Computed values

## Si0.5Ge0.5(100)-(2×1), with one H on each dimer atom, etch step H(g) → H (on the site's neighbour Ge), with the surface's Ge-Ge parted (the first reaction of H• near the Ge-Ge back bond of (*Ge)(*Si)GeH2; once the site has reacted with 1 H2), near the site: one Ge that starts bonded to Si at 2.39, Ge at 2.43, Ge at 2.44 and Ge at 2.45 Å, 1.22 nm² cell
HSE06-D3(BJ)//r²SCAN+rVV10 results
remark: not checked against measurements; one random arrangement of the alloy
reaction energy from separated reactants to product: -0.77 eV

## an O vacancy near the interface of amorphous Al2O3 on monolayer WSe2, 4.8 Å into the amorphous Al2O3 from interface 1, at a site bonded to 3 Al
HISS results
remark: one site in one model; a metastable level in HSE06; the same calculation in HSE06 missed its lab check
thermodynamic charge transition level ε(+1/0) relative to the valence band maximum of monolayer WSe$_2$: 0.66 eV

## FeAl [Pm-3m], cleavage on the (100) plane, cut between atomic planes 1.42 Å apart, with Fe outermost on one side and Al on the other, reconstructed in a cell of 5.68 × 5.68 Å
RPBE on rescaled r²SCAN geometries results
remark: not checked against measurements
relaxed work of separation W$_{sep}$ for the lowest-energy structure found with r2SCAN (both surfaces combined): 4.79 J/m^2

## amorphous In-Zn oxide (In:Zn = 2:1), O atom (bonded to 2 In and 2 Zn; 2.56 Å from the defect) at an O vacancy holding one H (charge +1; as H on metal; the missing O was bonded to 4 In; nearest metals In at 2.1 Å, In at 2.2 Å, In at 2.4 Å, In at 2.8 Å and Zn at 3.7 Å)
DFT-r2SCAN results
remark: such values missed their lab check; a learned potential made the glass; the structure isn't a minimum in HSE06
electric quadrupole coupling constant C_Q of the O-17 nucleus: 3.14 MHz
asymmetry parameter η of the electric field gradient tensor: 0.64

## strontium- and silicon-codoped wurtzite GaN, with 25% and 25% of cation sites occupied, respectively, stress-free, one quasi-random Ga24Sr12Si12N48 cell
DFT-r2SCAN results
remark: not checked against measurements; functionals disagree widely
thickness-mode electromechanical coupling coefficient kt²: 0.7 %

## GaInO$_4$Zn [P2/m], pair made of antisite zinc on the gallium sublattice and a gallium-site vacancy, with its cations ordered, net spin 0 μB at charge -2 and 1 μB at charge -3, in a metastable form at charge -2
DFT-r2SCAN results
remark: one charge is never the lowest (negative U); may be a broken-symmetry spin state; the pair isn't bound at some charges; such values missed their lab check
E$_{rel}$ (q = -2, from the q = -3 geometry): 0.40 eV
electron–phonon coupling strength (Huang–Rhys factor) in charge state -2, from the geometry of charge state -3: 8.8
effective vibrational quantum ħΩ at charge -2 along the generalized coordinate Q between charge states -2 and -3: 28 meV
E$_{rel}$ (q = -3, from the q = -2 geometry): 0.44 eV
electron–phonon coupling strength (Huang–Rhys factor) in charge state -3, from the geometry of charge state -2: 9.5
effective vibrational quantum ħΩ at charge -3 along the generalized coordinate Q between charge states -2 and -3: 30 meV

## the product complex of the gas-phase ligand exchange Rh(Me-amd)(CO)2 + SiH2Cl2 → RhCl(CO)2 + SiH2ClN(C(CH3)(NCH3))(CH3), singlet; Me-amd: N,N'-dimethylacetamidinate
ωB97X-D3(BJ) results
Si–N separation for the bond created by the reaction: 1.75 Å
Si–N Mayer BO (bond made in the reaction): 1.00

## gas-phase formation of SnI$_4$ and CH$_4$ from Sn(CH$_3$)I$_3$ and HI by protonolysis
PBE0-D3(BJ)//ωB97X-D3(BJ) results
remark: the same calculation in ωB97M-V missed its lab check on activation energies
singlet TS enthalpy relative to isolated reactants (T = 298 K): 123.6 kJ mol⁻¹

## uncoated rutile-phase SnO$_2$(110), ordered monolayer of the alcohol C12H26O (R-OH → RO* + H*, R = dodecyl, H* on a surface anion), 4.66 molecules per nm², 2 per cell
r²SCAN+rVV10 on rev-vdW-DF2 geometries results
remark: not checked against measurements; sensitive to the slab's thickness; protons moved, so the layer isn't quite the equation's product
reaction energy per molecule relative to the uncoated surface and gas-phase molecules (negative = favorable): -2.47 eV

## diamond (C), substitutional niobium, charge 0, spin 1/2, about D2d symmetry, nucleus: Nb with 12 C at 1.89 to 2.59 Å, part of the defect and with the most spin
r²SCAN on HSE06 geometries results
remark: transition-metal guests' couplings missed their lab check; the orbital term is left out, and may be large; in a test radical the isotropic part was over 25% off the all-electron value
anisotropic hyperfine constant b of ⁹³Nb (A∥ = a + 2b): -67.0 MHz

## amorphous indium gallium zinc oxide with an atomic ratio of In:Ga:Zn = 2:1:2, Zn atom (bonded to 4 O; 3.71 Å from the defect) at an O vacancy holding one H (charge -1; as H on metal; the missing O was bonded to 1 In, 1 Ga and 1 Zn; nearest metals Ga at 1.5 Å, Zn at 1.9 Å, In at 2.0 Å, Zn at 3.4 Å and Zn at 3.7 Å)
HSE06 on r²SCAN geometries results
remark: such values missed their lab check; a learned potential made the glass; it may ionize in a larger cell; metals trap two of the electrons, and in HSE06 such forms are almost never as stable as charge +1
⁶⁷Zn quadrupole coupling C_Q (eQV_zz/h): 22.7 MHz

## As$_2$Se$_3$ [C2/m], gold interstitial defect
r²SCAN+rVV10 with HSE06 band edges results
remark: a lower state may be missing; this method missed its lab check on levels
E$_{ZPL}$ (electron capture, initial charge 0): 0.68 eV

## the transition state of the gas-phase protolysis RhClF5 + HCl → RhCl2F4 + HF, quartet path
ωB97X-D3(BJ) results
H···F separation in the nascent bond: 0.94 Å
Mayer bond order between the bond-forming H and F atoms: 0.93

## amorphous indium gallium zinc oxide with an atomic ratio of In:Ga:Zn = 2:1:3, 12 O atoms (those within 4 Å of the defect) at an O vacancy (charge 0; the missing O was bonded to 3 In and 1 Zn; nearest metals In at 1.7 Å, Zn at 1.9 Å, In at 2.5 Å, In at 2.6 Å and In at 3.2 Å)
DFT-r2SCAN results
remark: not checked against measurements; a learned potential made the glass; includes a lasting rearrangement of the glass
mean initial-state O 1s core-level shift (CLS) in binding energy vs. the same atoms without the defect: 0.07 eV

## Te on P's site in free-standing monolayer phosphorene
r²SCAN+rVV10 results
remark: depends on the cell's size; such values missed their lab check
ε(1-/0) − E$_v$: 1.15 eV
E$_c$ − ε(1-/0): -0.12 eV
(0/-1) transition level referenced to vacuum: -4.04 eV

## thermal ALD, film: HfN, starting surface: HfN(100), mixed Hf/N termination, pulse sequence: HfCl$_4$, N$_2$H$_4$, doses: 10 Pa for 2 s then 100 Pa for 10 s, with 5 s purges
a mean-field microkinetic model on r²SCAN+rVV10//rev-vdW-DF2 (worse than guessing on published processes) results
remark: this model missed its lab check; the model lacks some of a nitride's states, so a lack of growth may be false; saturation is unsure, as dense layers rebuild the surface; no growth of HfN; that may be false, as this functional puts deposition too far uphill
net Hf growth per cycle at 100 °C: 0.00 atoms/nm²
net N growth per cycle at 100 °C: 0.00 atoms/nm²
net Hf growth per cycle at 200 °C: 0.00 atoms/nm²
net N growth per cycle at 200 °C: 0.00 atoms/nm²
net Hf growth per cycle at 300 °C: 0.00 atoms/nm²
net N growth per cycle at 300 °C: 0.00 atoms/nm²

## PH$_2$ adsorbed on Al/Cu-terminated η2-CuAl(001) (axes b < c < a)
rev-vdW-DF2 results
minimum bond length from adsorbed-species phosphorus to surface aluminum: 2.45 Å
d(P–H) in the adsorbate: 1.43 Å

## (0001) surface of β-Si$_3$N$_4$ bearing 6.0 NH$_2$ and 6.0 NH per square nanometer, band of the antisymmetric C-H stretch of CH3 bonded to O (4 modes per cell) at the reacting site after the step N-H* + SiPh(OMe)3 → N-SiPh(OMe)2* + MeOH, 1.5 nm² cell
r²SCAN+rVV10 results
remark: the product may have lower forms
mean length of the bonds involved in the stretch: 1.095 Å
longitudinal Cartesian force constant between the bonded atoms: 29.3 eV/Å²

## oxidation of Si(OSiH$_3$)$_2$(OH)-CH$_3$ (a cluster model of low-k organosilicate glass, OSG) at the Si-C bond by H$_2$O$_2$ in the presence of F⁻ in water, 3 further explicit waters, etchant at 1 mol/L, its parts already together, multistep oxidation
LC-ωPBE-D3(BJ)/SMD//B3LYP-D4 results
remark: this method missed its lab check; the change with temperature is unreliable
per-bond log10 TST rate (rate in s⁻¹) for 1 M preassociated etchant at T = 80 °C: -16.8

## α-cristobalite SiO2(101) with 4.9 single silanols per nm², band of the Si-O stretch of OH bonded to Si (mixed with the bend of OH bonded to Si; motion of the slab's own bonds; 8 modes per cell) at the reacting site before the step O-H* + MoCl5 → O-MoCl4* + HCl, 1.6 nm² cell
rev-vdW-DF2 results
mean length of the bonds involved in the stretch: 1.644 Å

## amorphous HfO2 with 6.7 OH per nm², then modified (OH replaced by Cl: 5.0 per nm²), recoil ejection of Cl from the surface, kick along the outward normal to the Cl atom, which has 3 Cl-Hf bonds to the surface and lies 2.01 Å below the highest atom, 1.19 nm² cell at 0 K
DFT-r2SCAN results
remark: a learned potential made the glass
mean length of its Cl-Hf bonds to the surface before the kick: 2.75 Å
Bader charge on the kicked Cl atom before the kick: -0.68 e
mean partial charge from Bader analysis on the hafnium attached to it before momentum transfer: 2.56 e

## wurtzite OZn, substitutional arsenic impurity at the oxygen site, net spin 1 μB at charge +2 and 2 μB at charge +1, in a metastable form at charge +2
HISS results
remark: one charge is never the lowest (negative U); a lower electronic state was found
configuration coordinate displacement ΔQ for the +2/+1 transition: 2.99 amu^½ Å
maximum ionic displacement between the +2 and +1 charge states: 0.20 Å

## fluorinated (111) surface of cubic bixbyite In$_2$O$_3$, 3.4 F atoms/nm², ligand transfer F* + SiHCl(CH3)2 → Cl* + SiHF(CH3)2, which hands Cl to a top In atom (originally bonded to 3 O and 3 F), 1.78 nm² cell
r²SCAN+rVV10 results
remark: this method missed its lab check on barriers; the reagent may bind far more strongly at the surface's O
reaction barrier with respect to the adsorbed reactant: 0.81 eV
effective barrier including desorption, defined as the largest rise from any state to a later state: 0.81 eV

## amorphous GeS2, one Cl2 molecule
rev-vdW-DF2 on r²SCAN+rVV10 geometries results
remark: not checked against measurements; a learned potential made the glass; for the intact gas, which may also react with the glass; in some cells the gas reacts beyond the saddle, or the barrier is only a lower bound for its path, or one of the path's saddles is unconfirmed, so the barrier may be too low
median permeation barrier over 5 cells (highest point on the lowest-barrier path through the glass, relative to the free gas): 0.55 eV
activation energy for diffusion, from the most stable site to the top of the easiest path through the glass (median of 5 cells): 1.31 eV